DFT results

Q: What does HSE06 give for Si_{Ge} (4-fold site) in tetragonal BaIrGe₃ in I4mm (1 in 15)?
A: The density of electronic states g(E) within roughly 0.4 eV on either side of the Fermi level is 0.318 states/eV per atom.

Q: What does r2SCAN+SOC give for a (110)-oriented B19 WIr surface in Pmma (5.9 Å film)?
A: The surface energy per unit area is 3.53 J/m^2.

Task: estimate the TM result for the (010) surface of BaZnIn in C2/m (10.0 Å film).
Answer: calculated band gap 0.00 eV

Task: estimate the PBEsol result for Cr_{Ni} (site 1 of 2) in tetragonal Ni₃GeS₄ in I-42m (1 in 12) (remark: doubtful).
Answer: net spin magnetization integrated over the cell 1.895 μB

Q: What does r2SCAN+SOC give for a (100)-oriented tetragonal LaAu₂Ag₂ surface in I4/mmm (4.0 Å film)?
A: The density of electronic states g(E) within roughly 0.2 eV on either side of the Fermi level is 0.785 states/eV per atom.

Q: What does HSE06 give for Sn_{Bi} in orthorhombic AuBiOS in Cmme (1 in 8)?
A: The energy of substitution is 0.40 eV.

Q: What does PBEsol give for a (010)-oriented monoclinic AgCuAl surface in P2₁/m (6.6 Å film) (remark: doubtful)?
A: The vacuum work function is 4.60 eV.

Task: estimate the rVV10 result for a two-dimensional (2D) nanosheet of monoclinic TaSnSe₄ in C2/m (3 layers) (remark: doubtful).
Answer: vacuum work function 5.52 eV

Q: What does PBEsol give for H_{O} in rhombohedral BaB₂PbO₆ in R-3 (1 in 24)?
A: The calculated largest spacing between adjacent energy levels near the Fermi level is 2.022 eV and the calculated energy gap between occupied and unoccupied states is 0.195 eV.

Q: What does SevenNet-0 (machine-learned potential) give for Bi substituting for Ti in Ti3Pt in Pm-3n (1 in 24)?
A: The energy of substitution is 1.01 eV.

Task: estimate the r2SCAN+D3(BJ)-ATM result for a (110)-oriented tetragonal Sc₃BiTe₂ surface in I4/mmm (11.7 Å film).
Answer: vacuum work function 3.55 eV

Task: estimate the BEEF-vdW result for Ge_{P} (site 2 of 2) in orthorhombic ordered LaP₀.₇₅Sb₀.₂₅ in Pmmm (1 in 12).
Answer: calculated energy gap between occupied and unoccupied states 0.000 eV